DFT results

When the reaction Sn-O + HCl → Sn-Cl + H-O of one molecule with one Sn-O bond in SnO2 glass (final state of the reaction at one typical site: 2.22 Å bond, attacked Sn with 7 O neighbors, leaving O with 3 Sn neighbors, angles to the bond 113° and 139°) is calculated with r2SCAN+rVV10 (remark: a learned potential made the glass; other bonds change too; the molecule falls apart with no barrier; the attacked bond doesn't fully break), the Bader charge of the attacked Sn is 2.58 e, the Bader charge of the leaving O is -1.30 e, the Bader charge of the molecule's Cl is -0.65 e and the Bader charge of the transferred H is 0.62 e. When the reaction Sn-O + NH3 → Sn-NH2 + H-O of one molecule with one Sn-O bond in ZnSnO3 glass (at one 1.96 Å bond picked for a low transition state, with the attacked Sn bonded to 5 O, and the leaving O to 1 Sn and 2 Zn at angles of 110° and 112° to the bond, with the molecule beside it, before it reacts) is calculated with r2SCAN+rVV10 (remark: a learned potential made the glass; other bonds change too), the Bader charge of the attacked Sn is 2.50 e, the Bader charge of the leaving O is -1.29 e, the Bader charge of the molecule's N is -1.36 e and the Bader charge of the transferred H is 0.45 e.